Calculated properties

compound	symmetry	system	functional	remark	E$_{int}$ of the pair (< 0 for attraction) [eV]
CN$_{5}$Nb$_{2}$Zr$_{4}$	P2/m, monoclinic	close pair	LDA (VWN)	doubtful: it includes the strain energy of another functional's geometry	0.103
Na5MgAg2O4	C2	far pair	DFT (PBEsol)	doubtful: the reference from which the result counts may be unsound	0.154
Si7P	R-3m	close pair	r2SCAN meta-GGA	doubtful: it includes the strain energy of another functional's geometry	0.044
Y6Sc6In3Si2N13	Cm	close pair	DFT (PBEsol)	-	-3.399
N$_{7}$OSi$_{6}$	Pm, monoclinic	far pair	r2SCAN meta-GGA	doubtful: it includes the strain energy of another functional's geometry	-1.756
CGa$_{2}$N$_{7}$Sc$_{6}$	Cm, monoclinic	close pair	r2SCAN meta-GGA	doubtful: the cells may differ in a second way, such as a distortion that only some of them made, so their differences needn't come from the stated change	-1.035
As$_{12}$Ga$_{9}$GeIn$_{2}$	P3m1, trigonal	far pair	r²SCAN+D3(BJ)	doubtful: it includes the strain energy of another functional's geometry	-0.040
Al7SnTe2Se2S4	Cm	far pair	PBE+D3	doubtful: it includes the strain energy of another functional's geometry	0.106
C$_{7}$NSi$_{8}$	Fmm2, orthorhombic	close pair	DFT (PBEsol)	doubtful	0.443
BC$_{15}$	-	nanosheet, middle pair	Tersoff (force field)	-	-0.001
Ga$_{9}$PbPd$_{2}$	P1, triclinic	middle pair	PET-OMAD-S (machine-learned potential)	-	-0.912
In$_{7}$P$_{2}$S$_{7}$Sb$_{7}$Te$_{12}$	P1, triclinic	middle pair	r²SCAN+D3(BJ)	doubtful: the cells may differ in a second way, such as a distortion that only some of them made, so their differences needn't come from the stated change	0.399